First-principles data

Q: What does PBE0-D3(BJ) give for gaseous Al(CH3)2F?
A: The Al–C(ligand) bond length at the Al centre is 1.941 Å, the Al–F(ligand) bond length at the Al centre is 1.66 Å, the Knizia IAO charge on the central Al atom is 1.38 e and the partial atomic charge of the central Al by Bader partitioning is 2.37 e.

Task: estimate the ωB97X-D3(BJ) result for the reactant complex of the gas-phase ligand exchange WH2Cp2 + Al(CH3)3 → WH2(CH3)Cp + Al(CH3)2Cp (singlet).
Answer: aluminum–carbon distance for the bond that the reaction forms 2.96 Å and Al-C MBO (bond formed on reaction) 0.00

Task: estimate the ωB97X-D3(BJ) result for the gas-phase insertion Al(CH3CH(CH3)O)(CH3)2 + SiCl2 → Al(CH3CH(CH3)O)(SiCl2CH3)(CH3).
Answer: d(Al–C) of the broken bond in the product 3.76 Å, Mayer bond order of the broken Al-C bond in the product 0.00, r(Al–Si) for the bond formed in the product 2.44 Å, Mayer bond index for the Al-Si bond formed in the product 0.82, r(Si–C) for the bond formed in the product 1.86 Å and Mayer bond index for the Si-C bond formed in the product 1.16

Q: What does ωB97X-D3(BJ) give for the transition state of the gas-phase ligand exchange Ru(EtCp)2 + AlCl3 → Ru(EtCp)Cl + Al(EtCp)Cl2 (singlet path, step 1 of 2)?
A: The aluminum–carbon distance for the bond that the reaction forms is 2.01 Å and the Al-C MBO (bond formed on reaction) is 0.75.

Task: estimate the ωB97X-D3(BJ) result for the gas-phase formation of AlH2(CH3) and CH3SiH2SiH3 from AlH(CH3)2 and Si2H6 via ligand exchange.
Answer: distance between the Al and C atoms of the reacting bond in the first reactant 1.95 Å, Mayer bond order of the reacting Al-C bond in the first reactant 1.06, q_Hirshfeld(Al) in the first reactant 0.55 e, separation between the Si and H atoms of the second reactant's reacting bond 1.49 Å, second-reactant Mayer bond order for the Si–H bond that undergoes reaction 0.95 and Hirshfeld atomic charge of Si at the reaction center in reactant 2 0.2 e

Task: estimate the ωB97X-D3(BJ) result for the reactant complex of the gas-phase reaction Al(CH3)3 + SiH(OSiH3)3 → AlH(CH3)2 + Si(CH3)(OSiH3)3 (singlet; second reactant: a molecular model of a hydride; surface modeled: silica).
Answer: d(Al–C) for the bond broken by the reaction 1.97 Å, Mayer bond order (MBO) of the Al–C bond cleaved during the reaction 1.01, d(Si–H) for the bond broken by the reaction 1.46 Å, Mayer bond order (MBO) of the Si–H bond cleaved during the reaction 1.00, aluminum–hydrogen distance for the bond that the reaction forms 3.51 Å and Al-H MBO (bond formed on reaction) 0.00

Task: estimate the ωB97X-D3(BJ) result for gaseous AlMeI⁺ (singlet, cation of: iodo(methyl)aluminium).
Answer: Al–C distance 1.904 Å, Al–I distance 2.342 Å and C–Al–I valence angle 180 deg

Task: estimate the ωB97X-D3(BJ) result for gaseous Al(CH2tBu)Cl2 (name: dichloro(neopentyl)aluminium).
Answer: distance between the central Al atom and a coordinating C atom 1.933 Å, distance between the central Al atom and a coordinating Cl atom 2.093 Å, smallest C–Al–Cl bond angle 121 deg, maximum C-Al-Cl angle 124 deg and angle Cl-Al-Cl 115 deg